DFT results

| crystal | space group | case | theory | remark | solute-induced change in volume ΔV per atom of scandium, referenced to the pure matrix [Å^3] |
|---|---|---|---|---|---|
| GaAs | F-43m | ordered alloy with Sc on 1 of 8 Ga sites, neutral Ga7ScAs8 cell of symmetry F-43m | DFT-r2SCAN | good to about 1 Å³ | 12.7 |